NaSr2(SO4)(SeO4)(OH) (space group P3121), (10-12) slab by r²SCAN => surface energy per unit area 0.53 J/m^2
CuTcO4 (space group P3121), (01-11) slab by r2SCAN+U => surface energy per unit area 0.20 J/m^2
Mg3Pt5B (space group P-62m), (20-21) slab by r²SCAN => surface energy per unit area 1.59 J/m^2
Sc2HfO5 (space group C2/c), (100) slab by r²SCAN => surface energy per unit area 1.40 J/m^2
Ca2Pd9Hg (space group P4/mmm), (110) slab by r²SCAN => surface energy per unit area 1.21 J/m^2
Ti4Au3N2 (space group P63/mmc), (0001) slab by r²SCAN => surface energy per unit area 1.02 J/m^2
Lu3Ru2In (space group Cmcm), (132) slab by r2SCAN+rVV10 => surface energy per unit area 1.67 J/m^2
Ti5C4O2 (space group P-3m1), (0001) slab by r²SCAN => surface energy per unit area 0.06 J/m^2
CaSc7V7O28(SO4) (space group I222), (102) slab by r²SCAN => surface energy per unit area 1.29 J/m^2
LiCu5Mg3Zn4Al4Se16 (space group P1), (-112) slab by r²SCAN => surface energy per unit area 0.49 J/m^2
NbReB2 (space group Amm2), (015) slab by r²SCAN => surface energy per unit area 2.56 J/m^2
Zn24Be7PtTe32 (space group C2), (40-3) surface by r²SCAN => surface energy per unit area 0.32 J/m^2
Mg2Sn3Se6S2 (space group P213), (100) slab by r2SCAN+rVV10 => surface energy per unit area 0.32 J/m^2
Mg25Al2O28 (space group C2/m), (20-3) surface by r²SCAN => surface energy per unit area 1.05 J/m^2
Sr3YbO4 (space group Pm-3m), (210) slab by r²SCAN (remark: perhaps lowered by a distortion) => surface energy per unit area 0.91 J/m^2
TlCuMg17Cd5S24 (space group P1), (001) slab by r²SCAN => surface energy per unit area 0.98 J/m^2